Compound & Symmetry & Theory & Formation energy [eV atom⁻¹] \\
\hline
ordered LiTa0.5Nb0.5O3 & #225 & MACE-MPA-0 (machine-learned potential) & -2.60 \\